trigonal Cd2SrAs2 (space group P-3m1, No. 164)
functional: HSE
calculated VBM–CBM gap: 0.87 eV

orthorhombic Ca2SrO3 (space group Immm, No. 71)
functional: HSE
calculated VBM–CBM gap: 5.06 eV